Simulation summary

Ga3Al2As5 (space group I-4m2), (100) surface, 6.0-Å-thick slab by HSE03 => computed energy band gap 0.74 eV; vs measured: Al0.40Ga0.60As (alloy, F-43m): band gap = 1.92 eV (film, 296 K, band-edge photoluminescence peak energy, composition by AES)